DFT results

r²SCAN run on S at the Σ9 (114)[1-10] symmetric tilt grain boundary in fcc Rh, substituting for Rh 0.7 Å from the boundary plane, one solute atom per 1.23 nm² (remark: this method missed its lab check) finished: segregation energy from a substitutional site in bulk Rh (negative if bound) = -0.69 eV